First-principles data

At the r2SCAN+rVV10 level, SiH3(NEt2) adsorbed on a free monolayer of MoS2 (coverage 0.72 per nm², intact) shows a minimum nonbonded H(ads)···S(surf) distance of 2.88 Å, a maximum change in Si–N bond length upon adsorption of 0.013 Å and a maximum change in Si–H bond length upon adsorption of -0.012 Å.